DFT results

With r²SCAN, we obtain for the (3 1 1) surface plane of L12 NbRh₃ (film thickness 5.8 Å) a N(E) within ~0.2 eV of EF of 0.982 states/eV per atom.
With SOGGA, we obtain for Sc₂Sb (P4/nmm) a N(E) within ~0.2 eV of EF of 0.896 states/eV per atom.
With r²SCAN, we obtain for the (0 1 0) surface plane of W₃Mo₂ (Fmmm) (film thickness 6.7 Å) a N(E) within ~0.2 eV of EF of 0.843 states/eV per atom.
With r²SCAN, we obtain for a (110) film of MgZrNi₂ (thickness ≈ 9 Å, Al substituted for the outermost Mg) a N(E) within ~0.2 eV of EF of 0.640 states/eV per atom.
Calculations on the (1 1 1) surface plane of Rh₃Ni (Pm3̄m) (film thickness 8.6 Å) with PBEsol yield a N(E) within ~0.2 eV of EF of 1.554 states/eV per atom, a spin polarisation in the vicinity of the Fermi level of -9.66 % and a largest atomic spin magnetic moment of 0.903 μ_B.
With LDA, we obtain for the (112̄0) surface plane of LiZrSe₂ (P3̄m1) (film thickness 11.0 Å) a N(E) within ~0.2 eV of EF of 0.493 states/eV per atom.
With r²SCAN+rVV10, we obtain for the (101̄0) surface plane of CaCu₂Si (R3̄m) (film thickness 7.1 Å) a N(E) within ~0.2 eV of EF of 0.264 states/eV per atom.
Calculations on a (001) film of Fe3Co4 (about 10 Å thick ({100} on the underlying cubic axes)) with WC yield a N(E) within ~0.2 eV of EF of 0.480 states/eV per atom, a spin polarisation in the vicinity of the Fermi level of -34.75 % and a largest atomic spin magnetic moment of 2.687 μ_B.
With HSE12s, we obtain for the (1 0 0) surface plane of BaGa₂Ge₂ (I4/mmm) (film thickness 4.5 Å) a N(E) within ~0.2 eV of EF of 0.215 states/eV per atom.
Calculations on a (100) film of Ir₂CoNi (thickness ≈ 7 Å, Ru substituted for the outermost Co) with HSE06 yield a N(E) within ~0.2 eV of EF of 0.460 states/eV per atom, a spin polarisation in the vicinity of the Fermi level of 6.59 % and a largest atomic spin magnetic moment of 2.213 μ_B.
Calculations on the (1 0 0) surface plane of La₃Cu₂Zn₇ (C2/m) (film thickness 13.2 Å) with HSE12s yield a N(E) within ~0.2 eV of EF of 0.502 states/eV per atom.
With PBEsol, we obtain for the (112̄0) surface plane of ScMoO₂ (R3̄m) (film thickness 10.6 Å) (remark: doubtful: the cells may differ in a second way, such as a distortion that only some of them made, so their differences needn't come from the stated change) a N(E) within ~0.2 eV of EF of 0.411 states/eV per atom.